Simulation summary

When the reaction GeH4(g) + Cl* → H* + GeH3Cl(g) (exchange with a surface group; the two bonds swap partners) at a surface Si atom on strained Si(001)-2x1:Cl (+1.5% in-plane, negative for compression) (2.44 nm² cell) is calculated with ωB97M-V//r2SCAN+rVV10 with a CCSD(T) cluster correction (remark: not checked against measurements), the activation barrier from the adsorbed state is 1.72 eV, the transition-state energy relative to the separated reactants is 1.57 eV, the barrier for the back reaction of the adsorbed products is 1.54 eV and the effective energy barrier including the desorption step (largest climb from any state to any later state) is 1.72 eV.
We ran rev-vdW-DF2//r2SCAN+rVV10 on the etch step (*CH2)(*O)2SiF + HCl(g) → (*CH2)(*O)SiClF + *OH (HCl breaking the Si-O back bond; CH2 in place of one of the site's O neighbours) on α-cristobalite SiO2(101) with 4.9 single silanols per nm² (1.63 nm² cell) (remark: r2SCAN+rVV10 missed its lab check on barriers) and found that its energy barrier from the adsorbed reactants to the transition state is 1.40 eV, its transition-state energy relative to the separated reactants is 1.07 eV and its reverse activation energy is 0.26 eV.